DFT results

Formula & System & Functional & Remark & Initial-state O 1s binding-energy shift (relative to its element's mean in the defect-free film) [eV] & Initial-state O 1s binding-energy shift (relative to the same atom without the defect) [eV] \\
\hline
a-InGaZnO$_4$ (cooling rate 270 K/ps) & O atom (bonded to 1 In and 2 Ga; 3.45 Å from the defect) at an O vacancy (charge +2; the missing O was bonded to 2 Ga and 1 Zn; nearest metals Ga at 2.1 Å, Ga at 2.7 Å, Zn at 2.7 Å, Ga at 3.4 Å and Zn at 3.9 Å) & r²SCAN & not checked against measurements; a learned potential made the glass; without the cell's charged background, about 0.2 eV higher per unit of positive charge; with the core hole its sign may differ & -0.02 & -0.05 \\